HfTiSn$_{3}$S$_{5}$Se$_{5}$ in No. 156, (0001)-plane biaxial strain: -1.5% by PBE0 (remark: doubtful: it includes the strain energy of another functional's geometry) => energy relative to the unstrained cell 9.819 meV/atom
Sn$_{2}$S$_{3}$Se in No. 11, (001)-plane biaxial strain: -2.25% by PBE+D3(BJ) => energy relative to the unstrained cell 10.91 meV/atom, mean in-plane stress, positive in tension -3.418 GPa
Ru$_{3}$IrO$_{8}$ in No. 10, shear strain of +3% between the [100] and [001] directions by GFN1-xTB (tight binding) => energy relative to the unstrained cell 3.064 meV/atom, shear stress 3.235 GPa
CdZn$_{3}$S$_{4}$ in No. 156, shear strain of +2.25% between the [0001] and [11$\bar{2}$0] directions by Stillinger-Weber (force field) => energy relative to the unstrained cell 0.869 meV/atom, shear stress 0.584 GPa
RuPtO4 in Cmmm, +0.5% uniaxial strain along [010] by SevenNet-l3i5 (machine-learned potential) => energy relative to the unstrained cell 0.291 meV/atom, uniaxial stress, positive in tension 1.674 GPa
Au$_{2}$PbP$_{2}$ in No. 63, (001)-plane biaxial strain: +0.75% by PET-OMAD-S (machine-learned potential) => energy relative to the unstrained cell 1.112 meV/atom, mean in-plane stress, positive in tension 1.138 GPa
Ni$_{3}$Sn$_{2}$Bi$_{2}$ in No. 8, (010) plane strained biaxially by -3%, remaining dimensions unchanged by LDA => energy relative to the unstrained cell 26.86 meV/atom, mean in-plane stress, positive in tension -8.587 GPa
Sn$_{3}$S$_{5}$Se in No. 156, (0001)-plane biaxial strain: -0.75% by PET-MAD-S 1.6+D3(BJ) (machine-learned potential) => energy relative to the unstrained cell 1.334 meV/atom, mean in-plane stress, positive in tension -1.230 GPa
TaCuAl10 in R-3, +1% uniaxial strain along [0001] by EAM (force field) (remark: doubtful: it relaxed to a cell whose proportions differ from the given one's by over 8%) => energy relative to the unstrained cell 0.435 meV/atom, uniaxial stress, positive in tension 0.848 GPa
W$_{2}$MoC$_{3}$ in No. 187, +1% uniaxial strain parallel to [11$\bar{2}$0] by PET-OMat-S (machine-learned potential) => energy relative to the unstrained cell 1.752 meV/atom, uniaxial stress, positive in tension 5.517 GPa
Sr$_{4}$ZrTi$_{3}$O$_{12}$ in No. 47, (010)-plane biaxial strain: +0.5% by r2SCAN => energy relative to the unstrained cell 0.591 meV/atom, mean in-plane stress, positive in tension 1.796 GPa
germanium monosulfide, two-dimensional crystal, biaxial in-plane strain ε = +2% by MACE-MPA-0 (machine-learned potential) => energy relative to the unstrained cell 4.421 meV/atom, mean in-plane stress, positive in tension 0.811 N/m